DFT results

When Au2BaGeS4 [C222_1, No. 20] (start: r²SCAN) is calculated with derived from DFT (r²SCAN), the r²SCAN bandgap before the G₀W₀ correction is 1.26 eV.
We ran r²SCAN+rVV10 on Ag2MgO2 [P4_12_12, No. 92] and found that its calculated bandgap is 1.02 eV.